Calculated properties

compound, symmetry, theory, result
NaAuTe, P6₃/mmc, r2SCAN, ρ 7.22 g cm⁻³; ΔE vs. competing phases 17 meV/atom; E_coh 2.87 eV atom⁻¹; N(E_F) 0.03 per eV per atom
Hf₃Pd₁₂Cd, P4/mmm, r2SCAN, ρ 12.62 g cm⁻³; ΔE vs. competing phases -2 meV/atom; E_coh 5.10 eV atom⁻¹; N(E_F) 0.23 per eV per atom
ZnAlAsS, Pmn2₁, r2SCAN, ρ 3.91 g cm⁻³; ΔE vs. competing phases 1 meV/atom; E_coh 3.52 eV atom⁻¹
ZrNb₂C₂, Immm, r2SCAN, ρ 7.06 g cm⁻³; ΔE vs. competing phases 14 meV/atom; E_coh 7.50 eV atom⁻¹; N(E_F) 0.29 per eV per atom